crystal  symmetry  system  theory  calculated band gap [eV]
tungsten tin sulfide WSnS$_{4}$  #74  -3% biaxial strain in the (001) plane, other dimensions held  r²SCAN  0.00